DFT results

a vacancy of S beside a vacancy of S across the layer in free-standing monolayer 1T-SnS2; dielectric-dependent range-separated hybrid r²SCAN (remark: such values missed their lab check); ε(0/1−) − Ev 3.23 eV; Ec − ε(0/1−) 0.36 eV; ε(0/-1) − E_vac -4.80 eV
amorphous indium gallium zinc oxide with an atomic ratio of In:Ga:Zn = 2:1:1, O atom (bonded to 3 In and 1 Zn; 2.77 Å from the defect) at interstitial H (charge +1; as a hydroxyl; nearest metals In at 2.6 Å, In at 2.8 Å, In at 2.8 Å, In at 3.0 Å and Ga at 3.1 Å); LAK on r²SCAN geometries (remark: such values missed their lab check; a learned potential made the glass); oxygen-17 quadrupolar coupling C_Q 3.58 MHz